Simulation summary

formula & symmetry & case & method & result \\
\hline
ZrFeBr$_6$ & #12 & In at the Fe position ($\mathrm{In_{Fe}}$), sublattice concentration 1/4 & rVV10 & unit cell dimension a 6.604 angstrom; lattice constant b 11.46 angstrom; cell parameter along the c axis 6.355 angstrom; average distance from the dopant site to its 6 nearest neighbors 2.738 angstrom; per-atom volume change ΔV/V$_0$ 2.164 % \\
RbPb2Br5 & Fmmm & In substituting for Pb, 1 in 8 & r²SCAN & unit cell dimension a 11.95 angstrom; lattice constant b 11.99 angstrom; cell parameter along the c axis 14.87 angstrom; average distance from the dopant site to its 8 nearest neighbors 3.212 angstrom; per-atom volume change ΔV/V$_0$ -0.219 % \\
HfPd2Ag & P4/mmm & - & r²SCAN & unit cell dimension a 3.411 angstrom; cell parameter along the c axis 5.796 angstrom \\
InGaF6 & R-3 & - & r²SCAN & unit cell dimension a 5.103 angstrom; cell parameter along the c axis 13.82 angstrom; mass density 4.773 g cm⁻³; mean distance to the closest neighbouring atom 1.913 angstrom; minimum atomic pair distance r$_{min}$ 1.889 angstrom \\